{"formula": "Zr5CN4", "sg": "R-3m, #166", "xc": "PET-OMAD-S (machine-learned potential)", "VRH shear modulus G [GPa]": 139.2, "polycrystalline Young's modulus (Hill) [GPa]": 348.1, "C11 [GPa]": 410.1, "C12 [GPa]": 129.5, "C13 [GPa]": 160.1, "C33 [GPa]": 372.8}